Computed values

Crystal	Space group	Case	Theory	Remark	Result
5-layer stack of WSe2 in AbA BcB CaC AbA BaB stacking	-	stacking written from the bottom layer up, anion sites capitalized	r2SCAN+rVV10	-	out-of-plane distance between the interfacial atomic planes of layers 1 and 2 from the bottom 3.277 Å; out-of-plane distance between the interfacial atomic planes of layers 2 and 3 from the bottom 3.270 Å; out-of-plane distance between the interfacial atomic planes of layers 3 and 4 from the bottom 3.270 Å; out-of-plane distance between the interfacial atomic planes of layers 4 and 5 from the bottom 3.264 Å
a (110) superlattice of rutile TiO2 and HfO2	-	1 and 1 cation planes in turn, stress-free, space group Pm, the ideal rutile cell's axes a ≤ b	PBEsol on r2SCAN+rVV10 geometries	this method missed its lab check	optical relative permittivity parallel to a 5.42; ε_∞ (E ∥ b) 5.42; clamped-ion dielectric constant in the c direction 6.33
orthorhombic NiSi	Pnma	vacancy-mediated Ti diffusion, substitutional on the Ni site, paired with a Ni vacancy, b < a < c setting	optB86b-vdW on r2SCAN geometries	not checked against measurements; an upper bound; activation energies built on it missed their lab check	E_m along [010] 2.08 eV; upper bound on the barrier to 3D long-range migration, E_m 2.53 eV; peak energy of the highest impurity–vacancy exchange step, measured from the most strongly bound impurity–vacancy pair 0.87 eV
gaseous SiMe4	-	name: tetramethylsilane	ωB97X-D3(BJ)	-	zero-point vibrational energy 4.030 eV
tetragonal CuAl₂	I4/mcm	Al substituting for Cu and paired with an Cu self-interstitial, most stable configuration found	r2SCAN + dilute-defect thermodynamics	not checked against measurements	apparent defect formation energy at 300 °C, stoichiometric composition 1.56 eV; effective formation energy at 300 °C with 0.2 at.% excess Al 1.33 eV; effective formation energy at 300 °C with 0.2 at.% excess Cu 1.79 eV
CO₂ on Rh(211) with 15.0 preadsorbed O atoms per nm²	-	surface cell area 1.07 nm²	rev-vdW-DF2	the surface itself rearranges; the search may have missed a lower arrangement of the layer	O–C bond distance in the adsorbate 1.17 Å
reaction cyclo[CH2CH2CH2CH2CHCH]* → cyclo[CH2CH2CH2CHCHCH]* + H* on Si-terminated TiSi(210) (axes b < c < a)	-	-	RPBE//rev-vdW-DF2	-	energy barrier for the surface reaction from the adsorbed initial state 1.10 eV; TS energy vs. gas-phase reactant 1.18 eV
the reaction Mo(NH2)Cl* → Mo(NH)Cl* + H* on Mo/N-terminated β-Mo2N(001)	-	-	optB88-vdW//rev-vdW-DF2	this method puts whole depositions too far uphill; the program warned about an electronic state	reaction energy with each species adsorbed separately -0.01 eV
aqueous-phase H₃PO₄ attack cleaving the Zr–N linkage of the Zr(OH)₃-NH₂ cluster representing an oxidized zirconium nitride surface	-	3 further explicit waters, etchant at 1 mol/L, a second alternative to the lowest path found, a path on which the metal first binds the new group	LC-ωPBE-D3(BJ)/SMD//B3LYP-D4	this method missed its lab check; rough, as a constrained structure stands in for a saddle; the metal has fewer neighbors than in many solids, so may react far more easily than its film; the metal may hold too few waters; ωB97M-V's barriers on metals are below measured ones	overall free-energy barrier ΔG‡ (25 °C, largest climb from the reactants or any earlier minimum) 71.2 kJ mol⁻¹
reaction B2* → 2 B* on Al-terminated γ-TiAl(110)	-	-	RPBE//rev-vdW-DF2	the saddle has no imaginary mode on a rigid slab; the barrier may be too low, as DFT didn't follow the whole path	energy barrier for the surface reaction from the adsorbed initial state 1.61 eV
α-Al₂O₃	-	C–vacancy complex (C_Al–V_O), charge 0, spin 1/2, about C1 symmetry, nucleus: Al with 5 O at 1.85 to 2.00 Å and 1 C at 2.23 Å, 2.23 Å from the atom with the most spin	r2SCAN on HSE06 geometries	this charge is never the stable one	Voronoi spin population of the atom 0.038 electrons
amorphous SiO2 with 4.1 OH per nm²	-	reaction O-H* + Mo(NtBu)2(NMe2)2 → O-Mo(NtBu)(NHtBu)(NMe2)2* (Mo(NtBu)2(NMe2)2 = bis(tert-butylimido)bis(dimethylamido)molybdenum), 1.45 nm² cell	optB88-vdW//r2SCAN+rVV10	r2SCAN+rVV10 missed its lab check on barriers; a lower path may exist; one patch of a glass that a learned potential made; the adsorbed and transition states count from slightly different forms of the surface; the reference surface relaxed to a lower form; the slab has a lower form	ΔE‡ (from the adsorbed state) 0.01 eV
hydrogen loss from adsorbed SiHBr (SiHBr* → SiBr* + H*) on the Si/Ti-terminated C54-TiSi₂(131) slab with bulk axes a < b < c	-	-	harmonic transition-state theory on optB88-vdW//rev-vdW-DF2	the same calculation in rev-vdW-DF2 missed its lab check on barriers; further bonds break past the saddle	base-10 logarithm of the forward reaction rate constant in s⁻¹ at 200 °C 6.7; base-10 logarithm of the forward reaction rate constant in s⁻¹ at 300 °C 8.0; base-10 logarithm of the forward reaction rate constant in s⁻¹ at 400 °C 8.9
H2 adsorbed on W(110), with half a layer of O in threefold hollows (2×1)	-	coverage 0.88 per nm², reacted: split into 2 × H (on W), 1 H-H bond opened	vdW-DF2	not checked against measurements; other products may be lower	reactive adsorption energy from the gas (negative if exothermic) -0.39 eV
low-density a-InGaZnO₄ model with ρ = 5.24 g·cm⁻³	-	Zn atom (bonded to 4 O at 1.93 to 1.99 Å), no defects, quench #1	LAK on r2SCAN geometries	such values missed their lab check; a learned potential made the glass	⁶⁷Zn C_Q 11.6 MHz
(0001) surface of LaF₃	-	reaction La(Me2amd)2* + F* + H(Me2amd)(g) → La(Me2amd)3* + HF(g) (Me2amd = N,N'-dimethylacetamidinate) at a top La atom (originally bonded to 9 F), 1.33 nm² surface cell	rev-vdW-DF2//r2SCAN+rVV10	not checked against measurements; a state may be metastable; crowded by its periodic images	reaction energy of ligand uptake 2.06 eV
gas-phase EI fragmentation pathway CClBr + e⁻ → CCl + Br⁺ + 2e⁻	-	-	ωB97M-V//ωB97X-D3(BJ)	-	E_th (thermochemical, 0 K) 14.27 eV
the gas-phase reaction CH3CH2NHCH3 → CH3NH2 + C2H4	-	-	RPBE//PBE0-D3(BJ)	not checked against measurements	reaction enthalpy at 298 K 55.5 kJ mol⁻¹
β-Si₃N₄	P6₃/m	B–B complex (B_Si–B_Si), charge -1, spin 1/2, about Cs symmetry, nucleus: Si with 4 N at 1.73 to 1.81 Å, 1.81 Å from the atom with the most spin	r2SCAN on HSE06 geometries	-	Voronoi spin population of the atom 0.003 electrons
amorphous phase of In-Ga-Zn-O with 2:1:1 cation stoichiometry	-	Zn atom (bonded to 5 O at 1.93 to 2.45 Å), no defects, quench #4	HSE06 on r2SCAN geometries	such values missed their lab check; a learned potential made the glass	⁶⁷Zn C_Q -21.8 MHz
gaseous GeHFCl2	-	name: dichlorofluorogermane	r2SCAN-D4//ωB97X-D3(BJ)	this method's mean absolute error is over its lab check's limit	vertical IE 11.64 eV
coincidence interface of Mo(110) with Al-terminated α-Al2O3(0001)	-	11:4 heterointerface supercell, azimuthal angle 7.1°, misfit strain of 2.4% and -3.9% accommodated in Al₂O₃	r2SCAN+rVV10	not checked against measurements; an idealized interface; the partner is strained, as a thick film wouldn't be; its electronic or magnetic state is unsure	W_sep for cleavage within the Mo, interfacial Mo layer left on the interface 6.51 J m-2
gaseous YH(vinyl)2⁻	-	doublet, anion of: hydridodivinylyttrium	ωB97X-D3(BJ)	-	zero-point vibrational energy 2.310 eV
gas-phase dissociation WO2(OiPr)2 → WO(OiPr)2 + O	-	-	PBE0-D3(BJ)//ωB97X-D3(BJ)	not checked against measurements	bond dissociation energy at 0 K 6.96 eV